r2SCANh gives In2SbP (Cm) a calculated band gap E_g of 0.47 eV.